Na₂AuSn₃ intermetallic (space group P6₃/mmc) was studied in r²SCAN, where its nearest-neighbour Au–Sn distance equals 2.72 angstrom, its nearest-neighbour Na–Au distance equals 3.13 angstrom and its nearest-neighbour Na–Sn distance equals 3.23 angstrom.
Within r²SCAN, YPt₄Cu intermetallic (space group F4̄3m) is found to have a distance between nearest platinum atoms of 2.62 angstrom, a nearest-neighbour Pt–Cu distance of 3.09 angstrom and a nearest-neighbour Y–Pt distance of 3.10 angstrom.
the potassium silver cerium iodide KAg₂CeI₆ (space group R3̄) was studied in r2SCAN+U, where its nearest-neighbour Ag–I distance equals 2.78 angstrom, its nearest-neighbour Ce–I distance equals 3.16 angstrom and its nearest-neighbour K–I distance equals 3.49 angstrom.
Within r²SCAN, Ca₈H₂As₄O (space group I4/mmm) is found to have a nearest-neighbour Ca–H distance of 2.21 angstrom, a nearest-neighbour Ca–O distance of 2.24 angstrom, a nearest-neighbour Ca–As distance of 2.93 angstrom and a nearest-neighbour H–As distance of 2.98 angstrom.
Na2Pb3CeSe6 (space group C2/m) was studied in r2SCAN+rVV10, where its nearest-neighbour Ce–Se distance equals 2.85 angstrom, its nearest-neighbour Na–Se distance equals 2.99 angstrom and its nearest-neighbour Pb–Se distance equals 2.99 angstrom.
Ba6AuBi2I3 (space group C2/m) was studied in r2SCAN+rVV10, where its nearest-neighbour Ba–Au distance equals 3.16 angstrom, its nearest-neighbour Ba–Bi distance equals 3.42 angstrom and its nearest-neighbour Ba–I distance equals 3.66 angstrom.
Within r2SCAN+U, Fe2Nb2O7 (space group C2/m) is found to have a nearest-neighbour Nb–O distance of 1.84 angstrom and a nearest-neighbour Fe–O distance of 2.08 angstrom.
Within r²SCAN, LaMg₆Ni₆ intermetallic (space group Immm) is found to have a distance between nearest nickel atoms of 2.56 angstrom, a nearest-neighbour Mg–Ni distance of 2.60 angstrom and a nearest-neighbour La–Mg distance of 2.98 angstrom.
Hf₃Ti₂Rh₃ intermetallic (space group Immm) was studied in r²SCAN, where its nearest-neighbour Hf–Rh distance equals 2.77 angstrom and its distance between nearest titanium atoms equals 2.78 angstrom.
Within r²SCAN, KSrB₃H₁₂ (space group Pna2₁) is found to have a nearest-neighbour B–H distance of 1.22 angstrom, a nearest-neighbour Sr–H distance of 2.45 angstrom and a nearest-neighbour K–H distance of 2.65 angstrom.
the cesium scandium indium iodide CsScIn₂I₆ (space group R3) was studied in r2SCAN+rVV10, where its nearest-neighbour Sc–I distance equals 2.87 angstrom, its nearest-neighbour In–I distance equals 3.27 angstrom and its nearest-neighbour Cs–I distance equals 3.78 angstrom.
Tl2Ti3O7 (space group P21/m) was studied in r²SCAN, where its nearest-neighbour Ti–O distance equals 1.76 angstrom and its nearest-neighbour Tl–O distance equals 2.60 angstrom.
Within r2SCAN+rVV10, C₁₄H₁₄ClN₃O (space group P1̄) is found to have a nearest-neighbour H–N distance of 1.01 angstrom, a nearest-neighbour C–H distance of 1.08 angstrom, a nearest-neighbour C–N distance of 1.16 angstrom, a nearest-neighbour C–O distance of 1.25 angstrom, a distance between nearest carbon atoms of 1.38 angstrom and a nearest-neighbour C–Cl distance of 1.74 angstrom.
Mg₅InSn₃ intermetallic (space group P6₃/mcm) was studied in r²SCAN, where its nearest-neighbour Mg–Sn distance equals 2.90 angstrom, its distance between nearest indium atoms equals 3.08 angstrom and its distance between nearest magnesium atoms equals 3.08 angstrom.
the nickel gallium sulfide NiGaS₂ (space group I2₁2₁2₁) was studied in r²SCAN, where its nearest-neighbour Ni–S distance equals 2.21 angstrom and its nearest-neighbour Ga–S distance equals 2.29 angstrom.
Within r2SCAN+rVV10, C9H7NOS2 (space group P21/c) is found to have a nearest-neighbour C–H distance of 1.08 angstrom, a nearest-neighbour C–O distance of 1.21 angstrom, a nearest-neighbour C–N distance of 1.38 angstrom, a distance between nearest carbon atoms of 1.39 angstrom and a nearest-neighbour C–S distance of 1.64 angstrom.
Within r²SCAN, Sr₂Pt₄AuIn₃ intermetallic (space group P4̄m2) is found to have a nearest-neighbour Pt–In distance of 2.65 angstrom, a nearest-neighbour Pt–Au distance of 2.79 angstrom and a nearest-neighbour Sr–Pt distance of 3.24 angstrom.
the rubidium gold fluoride RbAu₂F₈ (space group P1̄) was studied in r²SCAN, where its nearest-neighbour Au–F distance equals 1.90 angstrom and its nearest-neighbour Rb–F distance equals 2.88 angstrom.
Y₅RuAg₂ intermetallic (space group Pbam) was studied in r²SCAN, where its nearest-neighbour Y–Ru distance equals 2.63 angstrom and its nearest-neighbour Y–Ag distance equals 3.00 angstrom.
Eu3ReO6 (space group P21/c) was studied in r²SCAN, where its nearest-neighbour Re–O distance equals 1.98 angstrom and its nearest-neighbour Eu–O distance equals 2.33 angstrom.
Within r²SCAN, NiRu₂Pt intermetallic (space group Pmm2) is found to have a nearest-neighbour Ni–Ru distance of 2.54 angstrom, a distance between nearest ruthenium atoms of 2.59 angstrom and a nearest-neighbour Ru–Pt distance of 2.62 angstrom.
Within r²SCAN, Fe₃Zn₄ intermetallic (space group I4/mmm) is found to have a distance between nearest iron atoms of 2.57 angstrom and a distance between nearest zinc atoms of 2.57 angstrom.
Ru₂LaPN (space group Cmcm) was studied in r²SCAN, where its nearest-neighbour Ru–N distance equals 1.94 angstrom, its nearest-neighbour Ru–P distance equals 2.44 angstrom and its nearest-neighbour La–N distance equals 2.65 angstrom.
the indium chromium zirconium sulfide InCrZrS₃ (space group Cmcm) was studied in r²SCAN, where its nearest-neighbour Cr–S distance equals 2.39 angstrom, its nearest-neighbour Zr–S distance equals 2.57 angstrom and its nearest-neighbour In–Cr distance equals 3.01 angstrom.